CoSi (space group P213), (100) facet, outer planes as cut: Si/Co/Co/Si at depths of 0.0/0.1/1.3/1.4 Å by optB88-vdW//rev-vdW-DF2 (remark: not checked against measurements) → E_surf 2.52 J/m2
AlN, N vacancy neighboring substitutional O on the N site, charge 0, atom: Al with 2 N at 1.92 to 1.93 Å and 1 O at 2.10 Å, 1.8 Å from the defect by PBEsol ΔSCF on r2SCAN geometries (remark: such values missed their lab check, which had only other elements) → Al 2p core-level shift relative to the perfect crystal -0.18 eV
amorphous SiBCN containing 8 atomic percent hydrogen (modeled as Si28B24N54C8H10), reaction B-N + NH3 → B-NH2 + H-N of one molecule with one B-N bond, at one 1.45 Å bond picked as typical, with the attacked B bonded to 2 N and 1 C, and the leaving N to 1 B and 2 Si at angles of 104° and 116° to the bond, at the transition state by r2SCAN+rVV10 (remark: the glass is a bond-switching model; the attacked bond doesn't fully break) → net Bader charge of the boron atom under attack 2.02 e, Bader charge on the leaving N atom -2.14 e, AIM charge on the nitrogen atom from the reactant molecule -1.48 e, Bader charge on the transferred H atom 0.50 e
the reaction Al(N(CH3)2)3F* → Al(N(CH3)2)3* + F* on Al/Rh-terminated RhAl(110) by rev-vdW-DF2 → stretched Al-F bond length in the TS geometry (bond breaking) 1.95 angstrom, absolute value of the transition-state imaginary frequency, frozen slab 84 cm^-1, Q_ads^TS (Bader, net) -1.01 e, ZPE(TS) − ZPE(reactant state) -0.10 eV
alpha-Al2O3 (space group R-3c), interstitial O next to interstitial O, charge 0, C2 symmetry, local vibrational mode: the 3rd highest of 4 found about its light atoms, mostly of atoms other than the defect's O and O by DFT-r2SCAN (remark: its lab check passed, but had no case like this; the structure may be metastable in r2SCAN) → harmonic wavenumber shift Δν̃ of the doubly ¹⁸O-labeled defect relative to the ¹⁶O/¹⁶O defect -1.1 cm^-1
NH2⁻ + GaF fragmentation channel in DEA to gaseous GaF(NH2) by B2GP-PLYP-D3(BJ)//ωB97X-D3(BJ) (remark: not checked against measurements) → thermochemical onset at 0 K 0.57 eV
gaseous Ru(allyl)2(CO)2, name: bis(allyl)dicarbonylruthenium by PBE0-D3(BJ)//ωB97X-D3(BJ) (remark: not checked against measurements) → ionisation energy (vertical) 8.25 eV, adiabatic ionization energy 7.57 eV, adiabatic EA with rearrangement of the anion 0.37 eV, anion vertical detachment energy (after anion rearrangement) 1.72 eV
reaction Ir(acac)(CO)2* → Ir(CH3C(O)CC(CH3)O)(CO)2* + H* on Ir(211), acac: acetylacetonate by harmonic transition-state theory on RPBE//rev-vdW-DF2 → 200 °C forward rate constant, log10(k/s⁻¹) 5.3, 300 °C forward rate constant, log10(k/s⁻¹) 6.8, 400 °C forward rate constant, log10(k/s⁻¹) 7.9, log10 of the backward rate constant in site⁻¹ s⁻¹ at 300 °C and unit coverages 0.9, base-10 logarithm of the reactive sticking coefficient at 300 °C 0.0
Rh (space group Fm-3m), suspended (100)-oriented film, 1.14 nm in thickness,, 6 atomic layers, with 6.9 H atoms/nm² adsorbed in an ordered layer on the top face, 300 K, current along [001] by RPBE on rescaled r2SCAN geometries (remark: not checked against measurements) → ballistic conductance per unit width at E − EF = -0.2 eV 23.0 G₀/nm, ballistic conductance per unit width at E − EF = -0.1 eV 21.8 G₀/nm, ballistic conductance per unit width at E − EF = +0.1 eV 21.9 G₀/nm, ballistic conductance per unit width at E − EF = +0.2 eV 23.7 G₀/nm
GaF3(01-12) slab at its fivefold-coordinated site, reaction Ga(acac)2* + F* + Sn(acac)2(g) → Ga(acac)3* + SnF(acac)(g) at a top Ga atom (originally bonded to 5 F), 2.01 nm² cell by ωB97M-V//r2SCAN+rVV10 (remark: not checked against measurements; a state may be metastable) → reaction energy of the ligand uptake step 0.83 eV
dissociation of an isolated PClBr2 molecule into PBr2 and Cl⁻ upon capture of a free electron by PBE0-D3(BJ)//ωB97X-D3(BJ) (remark: not checked against measurements) → thermochemical onset at 0 K -0.34 eV
amorphous In-Zn oxide (In:Zn = 1:2), 84 O atoms, defect-free, quenched sample 2 by DFT-r2SCAN (remark: not checked against measurements; a learned potential made the glass) → mean initial-state ΔEB(O 1s) for the 4 sites with 2 In + 1 Zn coordination (zero at the mean of all O sites) -0.52 eV, mean initial-state ΔEB(O 1s) for the 25 sites with 2 In + 2 Zn coordination (zero at the mean of all O sites) 0.07 eV, mean initial-state ΔEB(O 1s) for the 8 sites with 3 In + 1 Zn coordination (zero at the mean of all O sites) 0.06 eV, mean initial-state ΔEB(O 1s) for the 5 sites with 1 In + 2 Zn coordination (zero at the mean of all O sites) -0.24 eV, mean initial-state ΔEB(O 1s) for the 26 sites with 1 In + 3 Zn coordination (zero at the mean of all O sites) 0.07 eV, average initial-state O 1s binding energy shift of the 8 atoms coordinated by 4 Zn, relative to the average over all O atoms 0.08 eV